{"compound": "a-In2O3", "system": "O atom (neighbours In at 2.11 Å (which has 6 O), In at 2.14 Å (5 O), In at 2.15 Å (6 O), In at 2.25 Å (6 O)), pristine, quenched model 6, 1 eV broadening, energies calibrated against the measured ZnO peak", "method": "LAK with a full core hole on r2SCAN geometries", "remark": "not checked against measurements; a learned potential made the glass", "O K-edge XAS peak cross-section (1st of 2 peaks) [Mb]": 1.29, "σ_peak (O K-edge, 2nd of 2 peaks) [Mb]": 0.65}
{"compound": "amorphous Ga-Zn oxide (Ga:Zn = 5:1)", "system": "O atom (neighbours Ga at 1.86 Å (which has 4 O), Ga at 1.87 Å (4 O), Zn at 1.97 Å (4 O); 2.23 Å from the defect) at an O vacancy (charge +2; the missing O was bonded to 2 Ga and 1 Zn; nearest metals Ga at 2.0 Å, Zn at 2.4 Å, Ga at 2.9 Å, Ga at 3.0 Å and Ga at 3.1 Å), 1 eV broadening, energy scale calibrated to ZnO's measured peak", "method": "r2SCAN with half a core hole", "remark": "not checked against measurements; a learned potential made the glass; includes a lasting rearrangement of the glass", "O K-edge XAS cross section at the maximum of the sole peak [Mb]": 1.24}
{"compound": "amorphous phase of In-Ga-Zn-O with 2:1:1 cation stoichiometry", "system": "O atom (neighbours In at 2.05 Å (which has 5 O), In at 2.12 Å (5 O), In at 2.13 Å (6 O)), pristine, quenched model 6, 1 eV broadening, energies calibrated against the measured ZnO peak", "method": "r2SCAN with half a core hole", "remark": "not checked against measurements; a learned potential made the glass", "O K-edge XAS peak cross-section (1st of 3 peaks) [Mb]": 1.09, "σ_peak (O K-edge, 2nd of 3 peaks) [Mb]": 0.98, "O K-edge absorption cross section at the 3rd of 3 peaks [Mb]": 0.85}
{"compound": "amorphous In-Ga oxide (In:Ga = 1:5)", "system": "O atom (neighbours Ga at 1.85 Å (which has 5 O), Ga at 1.88 Å (4 O), Ga at 2.10 Å (5 O)), defect-free, quenched sample 6, 1 eV broadening, energy scale calibrated to ZnO's measured peak", "method": "r2SCAN with a full core hole", "remark": "not checked against measurements; a learned potential made the glass", "O K-edge XAS peak cross-section (1st of 2 peaks) [Mb]": 1.20, "σ_peak (O K-edge, 2nd of 2 peaks) [Mb]": 0.91}
{"compound": "amorphous Ga-Zn mixed oxide with a molar Ga-to-Zn ratio of 1:2", "system": "O atom (of a hydroxyl; neighbours Zn at 1.91 Å (which has 4 O), Zn at 1.96 Å (4 O); H at 0.984 Å; 0.98 Å from the defect) at interstitial H (charge +1; as a hydroxyl; nearest metals Zn at 2.3 Å, Zn at 2.4 Å, Ga at 2.5 Å, Zn at 2.8 Å and Zn at 3.0 Å), broadening = 1 eV, energy calibrated to expt. ZnO peak", "method": "r2SCAN with half a core hole", "remark": "not checked against measurements; a learned potential made the glass", "O K-edge XAS peak cross-section (1st of 2 peaks) [Mb]": 1.02, "σ_peak (O K-edge, 2nd of 2 peaks) [Mb]": 1.22}
{"compound": "amorphous phase of In-Ga-Zn-O with 1:1:4 cation stoichiometry", "system": "O atom (of a hydroxyl; neighbours Zn at 2.03 Å (which has 4 O), Zn at 2.12 Å (5 O), In at 2.14 Å (5 O); H at 0.995 Å; 1.0 Å from the defect) at interstitial H (charge +1; as a hydroxyl; nearest metals Zn at 2.4 Å, Zn at 2.4 Å, Zn at 2.4 Å, Zn at 2.6 Å and In at 2.7 Å), broadening = 1 eV, energy calibrated to expt. ZnO peak", "method": "r2SCAN with half a core hole", "remark": "not checked against measurements; a learned potential made the glass; includes a lasting rearrangement of the glass", "O K-edge XAS peak cross-section (1st of 2 peaks) [Mb]": 1.44, "σ_peak (O K-edge, 2nd of 2 peaks) [Mb]": 0.60}
{"compound": "amorphous In-Ga-Zn oxide (In:Ga:Zn = 3:1:2)", "system": "O atom (neighbours Zn at 1.92 Å (which has 4 O), Ga at 2.06 Å (5 O), In at 2.11 Å (6 O), In at 2.12 Å (6 O)), defect-free, quenched sample 7, 1 eV broadening, energy scale calibrated to ZnO's measured peak", "method": "r2SCAN with half a core hole", "remark": "not checked against measurements; a learned potential made the glass", "O K-edge XAS peak cross-section (1st of 2 peaks) [Mb]": 1.01, "σ_peak (O K-edge, 2nd of 2 peaks) [Mb]": 1.08}
{"compound": "a-Ga2O3", "system": "O atom (neighbours Ga at 1.86 Å (which has 5 O), Ga at 1.88 Å (4 O), Ga at 2.01 Å (4 O); 2.1 Å from the defect) at an O vacancy (charge +2; the missing O was bonded to 3 Ga; nearest metals Ga at 1.9 Å, Ga at 2.2 Å, Ga at 2.9 Å, Ga at 3.0 Å and Ga at 3.2 Å), broadening = 1 eV, energy calibrated to expt. ZnO peak", "method": "r2SCAN with a full core hole", "remark": "not checked against measurements; a learned potential made the glass; includes a lasting rearrangement of the glass", "O K-edge XAS peak cross-section (1st of 5 peaks) [Mb]": 1.46, "σ_peak (O K-edge, 2nd of 5 peaks) [Mb]": 0.85, "O K-edge absorption cross section at the 3rd of 5 peaks [Mb]": 0.76, "O K-edge absorption cross section at the 4th of 5 peaks [Mb]": 0.56, "O K-edge absorption cross section at the 5th of 5 peaks [Mb]": 0.61}